DFT results

InGeS3 in No. 162 was studied in rVV10, where its enthalpy of formation equals -0.5 eV atom⁻¹.

ordered P2Se0.25S0.75 in No. 1 was studied in rVV10, where its enthalpy of formation equals -0.1 eV atom⁻¹.

Within rev-vdW-DF2, Ag2CdHfS2Te2 in No. 42 is found to have an enthalpy of formation of -0.5 eV atom⁻¹.

intermetallic CrMoNi8 in No. 83 was studied in MS2 (remark: doubtful: it includes the strain energy of another functional's geometry), where its enthalpy of formation equals 0.0 eV atom⁻¹.

Ti2Zr4B3C in No. 5 was studied in r²SCAN+SOC, where its enthalpy of formation equals -0.5 eV atom⁻¹.

ordered Ga0.5Al0.5P in No. 11 was studied in HSE06 hybrid DFT (remark: doubtful: it includes the strain energy of another functional's geometry), where its enthalpy of formation equals -0.4 eV atom⁻¹.

Within SevenNet-0 (machine-learned potential), Pt2Zn2Ga in P-3m1 is found to have an enthalpy of formation of -0.5 eV atom⁻¹.

ScPdIn2 in P4/mmm was studied in r²SCAN+SOC, where its enthalpy of formation equals -0.6 eV atom⁻¹.

WMoS4 in Amm2 was studied in optB88-vdW, where its enthalpy of formation equals -1.1 eV atom⁻¹.

magnesium yttrium oxide (MgY2O4) in No. 74 was studied in r²SCAN+D3(BJ)-ATM, where its enthalpy of formation equals -3.5 eV atom⁻¹.

Within DFT (PBEsol), cadmium mercury thallium chloride (Cd3HgTl4Cl4) in No. 121 is found to have an enthalpy of formation of -0.5 eV atom⁻¹.

Within RPA@r²SCAN, TiSi2O6 in P-31m is found to have an enthalpy of formation of -3.0 eV atom⁻¹.

intermetallic TiMnRhSn in No. 216 was studied in DFT-LDA, where its enthalpy of formation equals -0.5 eV atom⁻¹.

Within rVV10, intermetallic TiIrMgAl in No. 216 is found to have an enthalpy of formation of -0.6 eV atom⁻¹.

Cu2CdSiS2Te2 in No. 42 was studied in LAK (remark: doubtful: it includes the strain energy of another functional's geometry), where its enthalpy of formation equals -0.4 eV atom⁻¹.

intermetallic Hf4PdCu in No. 123 was studied in TM, where its enthalpy of formation equals -0.3 eV atom⁻¹.